First-principles data

formula, space group, method, result
La2Ni3Bi4, P4mm, r2SCAN+rVV10, net spin moment 0.00 μB per atom
La2CuZn, Fm-3m, PBEsol, volumetric mass density 6.98 g/cm3; density of states at the Fermi energy 1.25 per eV per atom